DFT results

Pd2CuSn4 in R-3m by PET-OMAD-S (machine-learned potential) -> formation enthalpy -0.4 eV/atom
Cu2Sb2S5 in C2/m, sheet, 1 layer by r2SCAN+D3(BJ) -> formation enthalpy -0.2 eV/atom